With r2SCAN meta-GGA, we obtain for MoNi2Cu in P4/mmm a crystallographic density Dx of 9.65 g/cc, a formation energy with respect to competing phases of 63 meV atom⁻¹, a cohesive energy Ec of 4.68 eV atom⁻¹ and a density of states at the Fermi energy of 0.62 per eV per atom.

With r2SCAN+rVV10, we obtain for CuCoCr2Te6 in Imma a crystallographic density Dx of 6.73 g/cc, a formation energy with respect to competing phases of 52 meV atom⁻¹, a cohesive energy Ec of 3.44 eV atom⁻¹ and a density of states at the Fermi energy of 0.40 per eV per atom.

Calculations on Rb3SbTe4 in Cmc21 with r2SCAN+rVV10 yield a crystallographic density Dx of 4.44 g/cc, a formation energy with respect to competing phases of 22 meV atom⁻¹ and a cohesive energy Ec of 2.73 eV atom⁻¹.

Calculations on V2CoRu3GeAs in Pmm2 with DFT (PBEsol) yield a crystallographic density Dx of 9.80 g/cc, a formation energy with respect to competing phases of 151 meV atom⁻¹ and a density of states at the Fermi energy of 0.59 per eV per atom.

With r2SCAN meta-GGA, we obtain for Ti3RuGa2Ge3 in P21/c a crystallographic density Dx of 6.91 g/cc, a formation energy with respect to competing phases of 66 meV atom⁻¹, a cohesive energy Ec of 4.71 eV atom⁻¹ and a density of states at the Fermi energy of 0.58 per eV per atom.

With r2SCAN+rVV10, we obtain for LaGeO2(PO4) in P2/c a crystallographic density Dx of 5.18 g/cc, a formation energy with respect to competing phases of 134 meV atom⁻¹ and a cohesive energy Ec of 5.95 eV atom⁻¹.

Calculations on PbMoO4 in P2/c with r2SCAN meta-GGA yield a crystallographic density Dx of 6.69 g/cc, a formation energy with respect to competing phases of 68 meV atom⁻¹ and a cohesive energy Ec of 5.21 eV atom⁻¹. Measurements on PbMoO4 (wulfenite, I41/a) find a density of 6.8 g/cm³ (specific gravity).

Calculations on PtSnS2 in Pmn21 with r2SCAN+rVV10 yield a crystallographic density Dx of 8.16 g/cc, a formation energy with respect to competing phases of 42 meV atom⁻¹, a cohesive energy Ec of 4.49 eV atom⁻¹ and a density of states at the Fermi energy of 0.03 per eV per atom.

With r2SCAN+rVV10, we obtain for Zn3ZrS5 in Pnma a crystallographic density Dx of 4.08 g/cc, a formation energy with respect to competing phases of 22 meV atom⁻¹ and a cohesive energy Ec of 4.16 eV atom⁻¹.

Calculations on ClF3 in P21/c with r2SCAN meta-GGA yield a crystallographic density Dx of 2.52 g/cc and a cohesive energy Ec of 1.65 eV atom⁻¹. In the lab, ClF3 (solid, Pnma) shows a density of 2.53 g/cm³ (153 K).

Calculations on ScOsO4 in P21/c with r2SCAN meta-GGA yield a crystallographic density Dx of 7.25 g/cc, a formation energy with respect to competing phases of -19 meV atom⁻¹ and a cohesive energy Ec of 6.18 eV atom⁻¹.

Calculations on Ti3Cu3Sb4 in P3m1 with r2SCAN+rVV10 yield a crystallographic density Dx of 6.97 g/cc, a formation energy with respect to competing phases of 43 meV atom⁻¹, a cohesive energy Ec of 4.16 eV atom⁻¹ and a density of states at the Fermi energy of 0.56 per eV per atom.

Calculations on Li3Be2As2Cl in I4/mmm with r2SCAN meta-GGA yield a crystallographic density Dx of 3.05 g/cc, a formation energy with respect to competing phases of 20 meV atom⁻¹ and a cohesive energy Ec of 3.35 eV atom⁻¹.

Calculations on Al2Si in Cmcm with r2SCAN meta-GGA yield a crystallographic density Dx of 2.64 g/cc, a formation energy with respect to competing phases of 44 meV atom⁻¹, a cohesive energy Ec of 3.91 eV atom⁻¹ and a density of states at the Fermi energy of 0.27 per eV per atom.

With r2SCAN meta-GGA, we obtain for Y2Ge in Ima2 a crystallographic density Dx of 5.31 g/cc, a formation energy with respect to competing phases of 35 meV atom⁻¹, a cohesive energy Ec of 4.83 eV atom⁻¹ and a density of states at the Fermi energy of 0.54 per eV per atom.

With r2SCAN meta-GGA, we obtain for fergusonite LaNbO4 a crystallographic density Dx of 5.85 g/cc, a formation energy with respect to competing phases of -84 meV atom⁻¹ and a cohesive energy Ec of 7.05 eV atom⁻¹. As measured, LaNbO4 (C2/c) has a density of 5.906 g/cm³ (monoclinic, powder, X-ray density, XRD unit cell).

With r2SCAN+U, we obtain for Al2MoBO6 in Pnma a crystallographic density Dx of 4.64 g/cc and a formation energy with respect to competing phases of 61 meV atom⁻¹.

With r2SCAN+rVV10, we obtain for ScZr2NbFe8 in P3m1 a crystallographic density Dx of 7.37 g/cc, a formation energy with respect to competing phases of 16 meV atom⁻¹, a cohesive energy Ec of 5.34 eV atom⁻¹ and a density of states at the Fermi energy of 0.58 per eV per atom.

With r2SCAN meta-GGA, we obtain for scheelite-type YAsO4 in I41/a a crystallographic density Dx of 5.41 g/cc, a formation energy with respect to competing phases of 7 meV atom⁻¹ and a cohesive energy Ec of 5.67 eV atom⁻¹. In the lab, YAsO4 (chernovite, I41/amd) shows a density of 4.87 g/cm³.

With r2SCAN meta-GGA, we obtain for Sn2C in P-6m2 (no spin) a crystallographic density Dx of 4.87 g/cc, a cohesive energy Ec of 4.61 eV atom⁻¹ and a density of states at the Fermi energy of 0.247 per eV per atom.

Calculations on Sr3Mo2Al3 in P4/nmm with r2SCAN meta-GGA yield a crystallographic density Dx of 3.44 g/cc, a formation energy with respect to competing phases of 255 meV atom⁻¹, a cohesive energy Ec of 3.41 eV atom⁻¹ and a density of states at the Fermi energy of 0.66 per eV per atom.

Calculations on BiAs in Pnma (spin-restricted) with r2SCAN+rVV10 yield a crystallographic density Dx of 8.59 g/cc, a cohesive energy Ec of 2.81 eV atom⁻¹ and a density of states at the Fermi energy of 0.013 per eV per atom.

With DFT (PBEsol), we obtain for Ti3OsIr in C2/m a crystallographic density Dx of 11.97 g/cc, a formation energy with respect to competing phases of 23 meV atom⁻¹ and a density of states at the Fermi energy of 0.79 per eV per atom.

Calculations on LuAl3O6 in Iba2 with r2SCAN meta-GGA yield a crystallographic density Dx of 5.61 g/cc, a formation energy with respect to competing phases of 102 meV atom⁻¹ and a cohesive energy Ec of 6.59 eV atom⁻¹.